Relaxed structures from a DFT study of interstitial H near the interface of amorphous SiO2 on β-Ga2O3(010)

They can include metastable forms and reference structures, such as a clean host or a free molecule. Learned potentials proposed many of the starting structures, and made any amorphous part.

A periodic cell (Ga64HO176Si40, charge +1), relaxed in HSE06:
281
Lattice="12.2476 0 0 -2.7362 11.2917 0 0 0 24.9266" pbc="T T T"
O 1.209 3.089 0.136
O 9.942 2.736 0.439
O 8.753 5.124 0.366
Ga 6.728 5.1 0.538
Ga 9.748 6.741 0.533
O 7.617 10.502 0.543
Ga 0.223 4.545 0.563
Ga 4.118 0.903 0.676
O 6.117 1.359 0.831
O 5.261 4.171 0.79
O 4.602 7.033 0.801
O 8.383 8.073 0.809
O 4.002 9.614 0.819
O 1.122 6.1 0.914
O 2.224 0.664 1.026
O 0.522 8.794 1.008
Ga 5.578 10.397 1
Ga -2.148 11.216 1.01
Ga 2.88 6.421 1.224
O -1.516 6.826 2.091
O -0.727 4.151 2.162
Ga 0.404 7.454 2.229
Ga 2.907 9.554 2.232
O -2.242 9.803 2.207
O 0.005 1.186 2.31
Ga 4.454 3.841 2.31
O 6.925 5.911 2.286
Ga 7.093 1.556 2.408
O 3.776 2.136 2.383
O 7.839 3.243 2.388
Ga 9.75 3.42 2.381
Ga 5.661 7.227 2.406
O 6.333 8.952 2.388
O 1.795 10.968 2.357
O 8.355 0.212 2.519
Ga 1.879 1.789 2.452
O 3.165 5.151 2.516
O 2.435 7.725 2.518
Ga 8.261 9.097 2.506
Ga 0.27 4.327 3.724
Ga 9.871 6.583 3.733
Ga -1.087 9.955 3.715
Ga 11.232 0.906 3.778
O 10.026 2.28 3.824
O 1.52 2.993 3.83
Ga 7.237 4.595 3.754
O 9.242 4.837 3.752
O 0.033 8.523 3.802
O 3.957 9.655 3.848
O 2.273 0.419 3.893
Ga 4.3 0.704 3.869
O 6.115 1.333 3.93
O 5.415 4.011 3.894
O 0.865 6.076 3.853
O 4.728 6.951 3.938
O 8.601 7.907 3.878
Ga 5.775 10.232 3.947
O 7.821 10.456 3.888
Ga 2.873 6.348 4.006
O -0.051 1.107 5.342
Ga 1.775 1.733 5.32
Ga 9.717 3.461 5.339
O -0.703 4.073 5.271
O 7.017 5.723 5.348
O -1.459 6.749 5.323
O -2.053 9.731 5.313
Ga 7.132 1.466 5.441
O 3.76 2.003 5.385
O 7.757 3.21 5.359
Ga 4.397 3.768 5.416
Ga 5.779 7.069 5.443
Ga 0.364 7.378 5.352
O 2.351 7.642 5.431
O 6.345 8.857 5.399
Ga 8.352 9.121 5.394
Ga 2.977 9.408 5.363
O 1.733 10.755 5.388
O 8.328 0.078 5.47
O 3.153 5.128 5.457
O 9.968 2.213 6.807
O 1.53 2.905 6.804
Ga 0.312 4.269 6.778
Ga 7.229 4.505 6.849
O 9.229 4.74 6.824
Ga 9.775 6.516 6.843
O 2.289 0.376 6.9
Ga 4.263 0.627 6.885
Ga 11.191 0.868 6.851
O 6.078 1.217 6.932
O 0.894 6.016 6.902
O 8.579 7.906 6.854
O 0.117 8.497 6.926
O 3.942 9.566 6.932
Ga -1.063 9.893 6.858
Ga 5.798 10.129 6.921
O 7.833 10.408 6.902
O 5.381 3.933 6.97
Ga 2.914 6.295 6.965
O 4.783 6.869 6.974
Ga 1.758 1.715 8.245
O 7.742 3.083 8.331
Ga 9.736 3.339 8.306
O -0.683 3.963 8.287
O 8.289 0.032 8.444
O -0.018 0.983 8.375
O 7.103 5.676 8.389
O -1.496 6.651 8.411
Ga 0.344 7.246 8.418
O 2.326 7.598 8.448
O 6.319 8.826 8.421
Ga 8.332 9.088 8.353
O -2.05 9.629 8.402
Ga 7.047 1.374 8.48
O 3.735 2.025 8.455
O 3.149 5.094 8.457
Ga 5.837 7.008 8.503
Ga 2.93 9.37 8.461
O 1.715 10.755 8.47
Ga 4.454 3.804 8.591
O 10.112 2.098 9.823
O 1.422 2.755 9.787
Ga 0.247 4.15 9.825
O 9.324 4.558 9.761
O 8.503 7.801 9.767
Ga 11.268 0.732 9.927
Ga 4.176 0.765 9.89
Ga 7.368 4.351 9.869
O 0.883 5.866 9.919
Ga 2.932 6.283 9.949
Ga 9.689 6.384 9.891
Ga 5.769 10.128 9.879
O 7.821 10.35 9.901
O 2.289 0.168 10.004
O 6.001 1.206 10.003
O 4.802 6.879 10.002
O 3.903 9.595 10.003
Ga -1.082 9.707 9.952
O 5.524 4.113 10.068
O -0.083 8.202 10.095
Ga 1.754 1.645 11.231
O 7.855 3.074 11.221
Ga 9.718 3.163 11.299
O 3.492 5.042 11.327
O 2.378 7.499 11.333
Ga 8.111 8.748 11.307
O 3.587 1.851 11.415
O -0.654 3.817 11.423
Ga 5.318 5.731 11.367
O 7.248 5.702 11.394
O 9.928 9.546 11.415
O 8.119 0.114 11.503
Ga 0.603 7.027 11.509
O 6.294 9.166 11.521
O 0.088 0.797 11.599
Ga 6.957 1.552 11.565
Ga 3.07 9.145 11.609
O 9.863 6.189 11.697
O 1.551 10.197 11.928
Ga 3.451 3.501 12.188
O 1.631 3.171 12.523
Si 8.421 6.237 12.477
Si -2.276 10.743 12.506
Si 5.54 10.174 12.595
Si 0.28 4.117 12.776
O 0.53 5.688 12.787
O 8.133 7.765 12.834
O 9.84 2.29 12.888
O -0.009 8.331 12.914
O 5.875 1.549 12.987
O 4.144 9.534 13
O -0.739 10.946 12.961
O 5.082 6.246 13.121
Si 0.536 9.925 13.123
O 4.577 3.748 13.732
H -0.088 7.796 13.719
O 8.979 10.421 13.685
O 8.527 5.29 13.773
O 6.396 10.664 13.845
O -0.389 3.461 14.08
Si 5.721 2.543 14.202
Si 10.526 2.549 14.305
Si 4.541 5.391 14.329
O 7.077 3.288 14.544
O 0.99 9.942 14.646
Si 7.757 10.874 14.673
O 2.995 5.558 14.813
O 10.805 1.118 15.027
Si 8.288 4.257 14.984
O 9.586 3.387 15.303
O 5.08 1.815 15.461
O 5.517 5.434 15.58
O 1.279 7.492 15.635
Si 1.252 9.095 15.999
O 7.675 9.925 15.955
Si 2.34 6.317 16.102
O 7.932 4.99 16.365
O 7.037 7.405 16.403
O 5.182 9.238 16.633
O 2.667 9.546 16.591
Si 6.629 5.882 16.665
O 3.592 7.104 16.766
Si 6.75 8.924 16.82
Si 4.642 1.997 16.995
O 3.129 1.45 17.088
O 1.643 5.256 17.123
O 0.126 9.445 17.08
Si 3.83 8.64 17.241
O 4.712 3.556 17.428
O 5.601 1.166 17.99
O 6.117 5.589 18.172
O 0.827 1.844 18.325
O 10.549 2.073 18.387
O 7.014 9.054 18.384
Si 2.35 1.379 18.503
O 8 1.968 18.535
O 8.828 10.91 18.496
Si 5.292 4.323 18.75
O -0.506 5.374 18.745
Si 1.101 5.462 18.667
Si -0.025 9.667 18.683
Si 11.758 1.167 18.936
O 3.712 8.602 18.854
O 1.597 6.963 18.959
O -0.437 11.168 19.041
O -1.185 8.652 19.102
Si 6.542 1.723 19.189
Si 9.294 2.63 19.228
O 9.425 4.234 19.314
Si 7.867 9.943 19.391
O 3.123 2.34 19.531
O 1.335 9.427 19.516
O 6.11 3.232 19.616
O 4.123 4.802 19.744
Si 2.36 8.189 19.659
O 1.631 4.447 19.815
Si 10.569 5.236 19.857
O 9.821 6.627 20.117
Si 3.01 3.755 20.317
Si 10.109 8.187 20.299
O 8.708 8.946 20.311
O 6.456 0.705 20.425
O 6.923 10.821 20.357
O 11.687 1.131 20.569
O 9.302 2.099 20.758
Si 10.194 0.824 21.203
O 2.647 7.776 21.171
O -0.985 4.812 21.27
O -1.428 8.555 21.694
Si 5.748 0.367 21.847
O 4.241 0.932 21.836
O 3.226 3.404 21.878
O 3.204 10.085 22.154
Si 2.857 8.565 22.562
O 10.082 0.557 22.742
Si 11.12 4.198 22.74
Si 3.439 2.008 22.772
O -0.262 2.841 22.845
O 9.533 3.85 22.948
O 6.548 1.189 22.98
O 1.918 1.446 22.973
Si -1.873 8.703 23.221
O 4.089 7.736 23.258
O 8.834 9.292 23.395
O 1.53 8.42 23.471
Si 0.764 2.097 23.851
O 10.352 7.268 23.898
O -0.853 9.706 23.968
O -0.797 5.018 24.086
O 6.381 6.261 24.062
O 4.079 2.204 24.209
Si 5.304 7.423 24.238
O 6.23 8.8 24.304
Si 7.021 1.577 24.425
O 7.502 3.152 24.387
Si 9.012 3.736 24.443
O -0.145 0.868 24.512
Ga 10.207 0.956 24.466
Si 0.71 9.434 24.485
O 1.55 10.77 24.474
Si 7.801 9.102 24.59
O 8.346 0.668 24.791

A periodic cell (Ga64HO176Si40, net moment 1 μB), relaxed in HSE06:
281
Lattice="12.2476 0 0 -2.7362 11.2917 0 0 0 24.9266" pbc="T T T"
O 1.219 3.106 0.121
O 9.945 2.74 0.445
O 8.758 5.138 0.357
Ga 6.731 5.1 0.538
Ga 9.774 6.746 0.496
O 7.621 10.507 0.528
Ga 0.225 4.545 0.578
Ga 4.116 0.906 0.686
O 6.119 1.361 0.834
O 5.257 4.177 0.79
O 4.607 7.039 0.792
O 8.406 8.081 0.787
O 4.008 9.622 0.812
O 1.133 6.099 0.902
O 2.222 0.673 1.032
O 0.5 8.779 0.978
Ga 5.587 10.397 0.999
Ga -2.154 11.236 1.022
Ga 2.889 6.418 1.225
O -1.506 6.819 2.065
O -0.712 4.141 2.176
Ga 0.414 7.454 2.221
Ga 2.92 9.556 2.233
O -2.237 9.808 2.2
O 0.01 1.195 2.324
Ga 4.461 3.838 2.315
O 6.928 5.906 2.283
Ga 7.1 1.553 2.414
O 3.786 2.131 2.38
O 7.845 3.239 2.387
Ga 9.758 3.421 2.398
Ga 5.669 7.225 2.404
O 6.344 8.948 2.37
O 1.797 10.961 2.366
O 8.363 0.209 2.515
Ga 1.895 1.775 2.484
O 3.172 5.151 2.517
O 2.438 7.729 2.503
Ga 8.271 9.093 2.498
Ga 0.284 4.316 3.745
O 9.25 4.835 3.743
Ga 9.884 6.579 3.715
Ga -1.081 9.945 3.715
Ga 11.239 0.903 3.795
O 10.031 2.276 3.834
Ga 7.244 4.586 3.764
O 0.875 6.068 3.844
O 0.034 8.51 3.79
O 3.966 9.652 3.844
O 2.282 0.407 3.901
Ga 4.312 0.69 3.892
O 6.125 1.324 3.933
O 1.535 2.983 3.854
O 5.421 4.003 3.897
O 4.734 6.948 3.932
O 8.613 7.901 3.863
Ga 5.785 10.227 3.948
O 7.828 10.452 3.876
Ga 2.879 6.342 4.014
O -0.689 4.059 5.288
O 7.02 5.712 5.348
O -1.453 6.736 5.307
O -2.047 9.722 5.306
O -0.041 1.099 5.352
Ga 7.139 1.459 5.449
Ga 1.791 1.716 5.356
O 3.77 1.992 5.387
O 7.765 3.202 5.354
Ga 9.728 3.452 5.359
Ga 4.404 3.757 5.426
Ga 5.784 7.061 5.443
Ga 0.372 7.362 5.355
O 2.356 7.637 5.415
O 6.354 8.847 5.38
Ga 8.361 9.113 5.392
Ga 2.983 9.399 5.364
O 1.747 10.751 5.404
O 8.338 0.073 5.463
O 3.163 5.12 5.458
O 9.98 2.205 6.816
O 1.547 2.882 6.837
Ga 0.329 4.247 6.804
O 9.234 4.731 6.817
Ga 9.784 6.506 6.835
O 8.587 7.896 6.841
O 2.299 0.36 6.901
Ga 4.273 0.616 6.929
Ga 11.205 0.858 6.867
O 6.089 1.206 6.936
Ga 7.232 4.493 6.862
O 0.905 6.001 6.893
O 0.122 8.479 6.91
O 3.958 9.555 6.922
Ga -1.054 9.876 6.859
Ga 5.809 10.123 6.92
O 7.84 10.4 6.885
O 5.383 3.919 6.98
Ga 2.922 6.271 6.985
O 4.788 6.856 6.968
Ga 1.784 1.682 8.296
O 7.748 3.079 8.327
Ga 9.752 3.328 8.323
O -0.666 3.953 8.31
O 8.301 0.033 8.427
O -0.011 0.982 8.386
O 7.105 5.674 8.386
O -1.491 6.632 8.396
Ga 0.356 7.234 8.434
O 2.349 7.582 8.425
O 6.33 8.813 8.402
Ga 8.34 9.079 8.35
O -2.053 9.628 8.391
Ga 7.053 1.369 8.488
O 3.76 1.982 8.475
O 3.153 5.073 8.472
Ga 5.83 6.998 8.507
Ga 2.951 9.347 8.459
O 1.733 10.729 8.489
Ga 4.449 3.771 8.61
O 10.105 2.09 9.829
O 1.437 2.747 9.818
Ga 0.284 4.166 9.846
O 9.328 4.557 9.752
O 8.52 7.794 9.763
Ga 11.274 0.731 9.938
Ga 7.374 4.353 9.875
O 0.896 5.884 9.928
Ga 9.714 6.38 9.892
Ga 5.793 10.13 9.866
O 7.816 10.351 9.867
O 2.275 0.172 9.979
Ga 4.2 0.68 9.975
O 6.02 1.194 10.011
Ga 2.894 6.278 9.978
O 4.791 6.869 9.997
O -0.061 8.213 10.025
O 3.939 9.592 9.984
Ga -1.078 9.692 9.951
O 5.531 4.106 10.071
O 7.87 3.08 11.222
Ga 1.766 1.618 11.267
Ga 9.737 3.175 11.303
O 3.496 5.041 11.342
O 2.383 7.538 11.328
Ga 8.129 8.739 11.305
O 3.603 1.856 11.414
O -0.641 3.804 11.429
Ga 5.313 5.732 11.364
O 7.244 5.702 11.39
O 9.9 9.572 11.392
O 8.152 0.115 11.489
O 6.314 9.16 11.505
O 0.063 0.805 11.596
Ga 6.986 1.549 11.562
Ga 0.589 7.14 11.65
Ga 3.066 9.191 11.588
O 9.856 6.158 11.696
O 1.612 10.354 11.829
Ga 3.451 3.496 12.195
O 1.645 3.138 12.55
Si 8.421 6.229 12.476
Si -2.254 10.754 12.498
Si 5.562 10.169 12.577
O -0.058 8.475 12.719
Si 0.303 4.112 12.779
O 0.605 5.658 12.763
O 8.135 7.757 12.831
O 9.828 2.309 12.901
O -0.712 11.048 12.873
O 5.916 1.553 12.991
O 4.162 9.545 12.98
Si 0.534 9.922 12.99
O 5.097 6.246 13.123
O 4.602 3.745 13.731
O 9.033 10.432 13.708
O 8.507 5.283 13.774
O 6.436 10.652 13.818
O -0.379 3.458 14.082
Si 5.742 2.541 14.202
Si 10.533 2.559 14.309
Si 4.555 5.387 14.327
O 1.037 9.97 14.525
O 7.09 3.279 14.587
Si 7.786 10.875 14.662
O 3.011 5.534 14.811
O 10.803 1.123 15.028
Si 8.299 4.262 14.997
O 9.604 3.402 15.317
O 5.092 1.807 15.456
H 10.285 7.423 15.532
O 5.532 5.441 15.58
O 1.292 7.485 15.609
Si 1.236 9.101 15.868
O 7.678 9.931 15.948
Si 2.336 6.322 16.074
O 7.945 5.006 16.376
O 7.04 7.418 16.429
O 2.645 9.549 16.514
O 5.166 9.244 16.568
Si 6.636 5.891 16.668
O 3.594 7.103 16.743
Si 6.728 8.944 16.798
Si 4.649 1.998 16.982
O 0.121 9.464 16.981
O 3.13 1.471 17.069
O 1.649 5.259 17.112
Si 3.804 8.655 17.174
O 4.724 3.555 17.421
O 5.6 1.168 17.99
O 6.121 5.591 18.175
O 0.827 1.859 18.31
O 10.55 2.1 18.384
O 6.948 9.115 18.368
Si 2.348 1.379 18.477
O 8.002 1.978 18.535
O 8.811 10.935 18.479
Si -0.03 9.664 18.582
Si 5.294 4.325 18.743
O -0.497 5.368 18.747
Si 1.112 5.457 18.653
O 3.701 8.634 18.793
Si 11.757 1.187 18.923
O 1.613 6.948 18.972
O -1.189 8.651 19.031
O -0.454 11.157 18.976
Si 6.542 1.729 19.184
Si 9.293 2.646 19.228
O 9.424 4.248 19.328
O 1.318 9.427 19.438
Si 7.848 9.963 19.367
O 3.121 2.319 19.527
O 6.111 3.236 19.616
Si 2.362 8.211 19.611
O 4.12 4.791 19.737
O 1.631 4.429 19.8
Si 10.578 5.247 19.858
O 9.836 6.641 20.102
Si 10.115 8.207 20.243
O 8.7 8.939 20.245
Si 3.009 3.739 20.305
O 6.462 0.715 20.425
O 6.933 10.831 20.37
O 11.694 1.148 20.558
O 9.306 2.108 20.756
O 2.67 7.839 21.134
Si 10.205 0.839 21.201
O -0.988 4.836 21.283
O -1.439 8.596 21.643
O 4.245 0.929 21.839
Si 5.76 0.385 21.851
O 3.227 3.397 21.869
O 3.238 10.112 22.178
Si 2.876 8.585 22.545
O 10.098 0.581 22.74
Si 11.116 4.211 22.748
Si 3.439 2.005 22.771
O -0.253 2.861 22.841
O 9.532 3.846 22.95
O 6.55 1.227 22.977
O 1.916 1.447 22.969
O 4.1 7.738 23.239
Si -1.871 8.718 23.177
O 1.546 8.433 23.449
O 8.837 9.309 23.372
Si 0.768 2.109 23.848
O 10.344 7.276 23.843
O -0.84 9.707 23.924
O -0.823 5.018 24.112
O 6.38 6.255 24.054
O 4.077 2.202 24.208
Si 5.31 7.423 24.229
O 6.242 8.797 24.29
Si 7.023 1.588 24.43
O 7.506 3.163 24.401
O -0.143 0.886 24.517
Ga 10.208 0.966 24.468
Si 9.019 3.745 24.451
Si 0.713 9.434 24.467
O 1.549 10.772 24.482
Si 7.812 9.108 24.575
O 8.346 0.672 24.784

A periodic cell (Ga64HO176Si40, charge -1), relaxed in HSE06:
281
Lattice="12.2476 0 0 -2.7362 11.2917 0 0 0 24.9266" pbc="T T T"
O 1.223 3.109 0.111
O 9.953 2.731 0.446
O 8.769 5.144 0.365
Ga 9.794 6.749 0.493
O 7.616 10.508 0.527
Ga 0.227 4.534 0.6
Ga 6.734 5.087 0.556
Ga 4.103 0.895 0.71
O 6.122 1.355 0.847
O 5.253 4.17 0.801
O 4.608 7.037 0.803
O 8.427 8.084 0.799
O 4.021 9.625 0.818
O 1.139 6.087 0.911
O 0.472 8.744 0.954
Ga 5.603 10.396 1.014
O 2.207 0.67 1.057
Ga -2.178 11.248 1.07
Ga 2.892 6.41 1.242
O -1.501 6.807 2.073
O -0.701 4.121 2.196
Ga 0.415 7.45 2.236
Ga 2.938 9.555 2.244
O -2.239 9.805 2.233
Ga 4.463 3.825 2.331
O 6.929 5.893 2.296
O 0.005 1.196 2.371
Ga 7.106 1.543 2.43
O 3.789 2.117 2.389
O 7.853 3.228 2.392
Ga 9.767 3.41 2.426
Ga 5.674 7.214 2.422
O 6.357 8.935 2.378
O 1.797 10.947 2.383
O 8.374 0.202 2.527
Ga 1.904 1.748 2.539
O 3.178 5.144 2.531
O 2.434 7.732 2.504
Ga 8.281 9.074 2.538
O 9.256 4.825 3.745
Ga 9.895 6.565 3.735
Ga 11.24 0.89 3.849
Ga 0.296 4.294 3.773
Ga 7.254 4.567 3.789
O 0.023 8.487 3.809
O 3.984 9.641 3.847
Ga -1.092 9.923 3.768
O 2.283 0.382 3.931
Ga 4.321 0.665 3.926
O 6.135 1.305 3.947
O 10.032 2.263 3.86
O 1.545 2.961 3.897
O 5.427 3.986 3.907
O 0.879 6.051 3.851
O 4.735 6.939 3.947
O 8.626 7.886 3.898
O 7.832 10.438 3.901
Ga 2.878 6.327 4.035
Ga 5.805 10.216 3.974
O -0.679 4.033 5.311
O -1.455 6.712 5.332
O -0.044 1.075 5.403
Ga 1.795 1.677 5.419
O 3.776 1.97 5.394
O 7.774 3.188 5.354
Ga 9.739 3.429 5.396
Ga 4.411 3.733 5.441
O 7.024 5.698 5.361
Ga 0.37 7.334 5.389
O 2.353 7.625 5.417
O 6.371 8.827 5.397
Ga 2.997 9.382 5.366
O -2.046 9.695 5.359
O 1.763 10.733 5.424
O 8.356 0.059 5.481
Ga 7.153 1.442 5.464
O 3.17 5.1 5.468
Ga 5.787 7.046 5.465
Ga 8.368 9.088 5.459
O 9.984 2.183 6.845
Ga 0.345 4.204 6.834
O 9.237 4.713 6.825
O 2.299 0.319 6.915
Ga 11.214 0.838 6.942
O 6.107 1.181 6.943
O 1.552 2.832 6.895
Ga 7.24 4.478 6.885
O 0.905 5.967 6.893
Ga 9.784 6.488 6.873
O 8.592 7.88 6.909
O 0.108 8.44 6.945
O 3.991 9.524 6.907
Ga -1.064 9.842 6.935
O 7.848 10.379 6.929
Ga 4.282 0.597 6.972
O 5.395 3.9 6.985
Ga 2.922 6.236 7.006
O 4.791 6.835 6.985
Ga 5.837 10.114 6.959
O 7.753 3.068 8.328
O -0.66 3.925 8.332
Ga 1.804 1.602 8.38
Ga 9.76 3.309 8.357
O 7.121 5.676 8.398
O -1.512 6.609 8.439
O 2.345 7.546 8.416
O 6.349 8.797 8.438
Ga 2.971 9.302 8.427
O 8.315 0.012 8.456
O -0.021 0.956 8.463
Ga 7.069 1.35 8.498
O 3.786 1.932 8.459
O 3.159 5.025 8.47
Ga 5.835 6.99 8.529
Ga 0.341 7.194 8.476
Ga 8.345 9.054 8.465
O -2.055 9.6 8.47
O 1.762 10.68 8.483
Ga 4.449 3.711 8.617
O 9.319 4.566 9.761
O 2.293 0.149 9.906
O 10.104 2.085 9.859
O 1.476 2.696 9.881
Ga 0.318 4.099 9.861
Ga 7.363 4.347 9.883
O 0.906 5.832 9.91
O 8.527 7.849 9.928
O 3.966 9.543 9.939
Ga 5.815 10.119 9.926
Ga 4.231 0.569 10.034
O 6.023 1.181 10
Ga 2.888 6.22 9.972
Ga 9.686 6.41 9.952
O 4.779 6.847 10
O 7.802 10.36 9.957
Ga 11.293 0.737 10.066
O 5.524 4.097 10.063
O -0.098 8.165 10.069
Ga -1.113 9.674 10.075
O 7.855 3.072 11.21
Ga 1.823 1.495 11.343
Ga 9.728 3.223 11.296
O 2.363 7.487 11.292
O 3.652 1.865 11.379
O -0.627 3.789 11.437
O 3.507 5.041 11.363
Ga 5.313 5.738 11.381
O 7.229 5.667 11.415
O 8.069 0.078 11.506
Ga 8.133 8.881 11.538
Ga 3.048 9.13 11.49
O -2.276 9.576 11.547
Ga 6.966 1.553 11.557
O 6.237 9.141 11.604
O 0.085 0.831 11.676
O 9.843 6.085 11.744
Ga 0.578 7.127 11.67
O 1.663 10.4 11.664
Ga 3.453 3.476 12.173
Si 8.403 6.186 12.51
O 1.672 3.135 12.584
Si 5.399 10.147 12.62
O -0.589 11.151 12.596
O 0.07 8.538 12.717
Si -2.308 10.778 12.727
Si 0.318 4.084 12.785
O 0.583 5.646 12.782
O 9.77 2.347 12.883
O 8.113 7.686 12.919
Si 0.591 10.029 12.885
O 5.898 1.534 12.99
O 4.006 9.471 12.961
O 8.284 10.417 13.036
O 5.101 6.248 13.143
O 4.611 3.736 13.734
O 8.502 5.212 13.796
O 5.994 10.737 13.991
O -0.386 3.415 14.076
Si 5.733 2.52 14.2
H -2.08 10.775 14.196
Si 10.526 2.51 14.271
Si 4.555 5.372 14.329
O 1.065 10.084 14.45
Si 7.538 10.835 14.438
O 7.089 3.22 14.617
O 3.003 5.524 14.797
O 10.786 1.015 14.873
Si 8.312 4.188 15.012
O 9.612 3.313 15.337
O 5.08 1.788 15.456
O 1.3 7.539 15.521
O 5.527 5.427 15.593
O 7.677 9.829 15.697
Si 1.257 9.165 15.77
Si 2.304 6.35 16.018
O 7.948 4.934 16.393
O 7.1 7.37 16.43
O 2.668 9.574 16.444
O 5.181 9.168 16.455
Si 6.657 5.854 16.662
O 3.557 7.104 16.718
Si 6.757 8.918 16.659
O 0.148 9.495 16.915
Si 4.665 1.987 16.983
O 3.148 1.462 17.077
O 1.597 5.309 17.071
Si 3.812 8.657 17.102
O 4.734 3.543 17.433
O 5.624 1.163 17.992
O 6.134 5.581 18.177
O 6.963 9.22 18.215
O 0.858 1.891 18.32
O 10.577 2.129 18.39
O 8.85 10.973 18.42
Si 2.367 1.372 18.48
Si -0.009 9.663 18.519
O 8.027 1.965 18.552
Si 1.124 5.468 18.635
Si 5.312 4.317 18.747
O 3.725 8.657 18.728
O -0.483 5.373 18.764
Si 11.786 1.209 18.91
O 1.652 6.939 18.991
O -1.148 8.63 18.988
O -0.458 11.142 18.952
Si 6.56 1.723 19.189
Si 9.313 2.645 19.242
Si 7.866 9.988 19.263
O 9.434 4.247 19.355
O 1.344 9.434 19.371
O 3.148 2.295 19.543
O 6.136 3.231 19.619
Si 2.4 8.232 19.57
O 1.656 4.413 19.756
O 4.142 4.776 19.752
Si 10.594 5.246 19.873
O 9.854 6.642 20.099
O 8.697 8.918 20.107
Si 10.123 8.213 20.187
Si 3.021 3.726 20.301
O 6.969 10.826 20.312
O 6.469 0.717 20.437
O 11.724 1.133 20.545
O 9.339 2.094 20.765
O 2.724 7.904 21.102
Si 10.235 0.811 21.183
O -0.977 4.838 21.302
O -1.485 8.627 21.606
Si 5.77 0.401 21.869
O 4.248 0.923 21.852
O 3.217 3.388 21.871
O 3.273 10.138 22.22
Si 2.904 8.602 22.541
O 10.121 0.534 22.722
Si 3.43 1.997 22.781
Si 11.113 4.205 22.765
O -0.268 2.845 22.851
O 6.546 1.267 22.985
O 1.906 1.438 22.97
O 9.528 3.845 22.961
O 4.114 7.735 23.238
Si -1.877 8.716 23.155
O 1.565 8.438 23.43
O 8.835 9.306 23.377
O 10.34 7.271 23.822
Si 0.763 2.101 23.858
O -0.823 9.693 23.88
O -0.824 5.008 24.13
O 6.376 6.236 24.065
O 4.063 2.189 24.22
Si 5.315 7.412 24.241
O 6.254 8.779 24.299
Ga 10.205 0.957 24.449
Si 7.024 1.595 24.447
O 7.51 3.17 24.426
O -0.147 0.883 24.539
Si 9.026 3.747 24.469
Si 0.712 9.419 24.459
O 1.543 10.762 24.505
Si 7.82 9.102 24.589
O 8.347 0.67 24.776
